Calculated properties

HSE12s predicts that Ca3CuN2O (P4/mmm) (+2% uniaxial strain along [001]) has a density of states within about 0.2 eV of the Fermi level of 0.440 states/eV per atom, an energy relative to the unstrained cell of 3.729 meV/atom and a uniaxial stress, positive in tension of 3.885 GPa. SCAN gives ScZrTaO6 (P42nm) a computed band gap of 3.76 eV. MS-B86bl gives SrPdCuAsSb (P4/nmm) (remark: doubtful) a density of states within about 0.2 eV of the Fermi level of 0.373 states/eV per atom. DFT-r2SCAN gives FrRb₂TaTe₄ (I4̄2m) (atomic ordering with I222 symmetry) a volume of 46.4 Å³ per atom.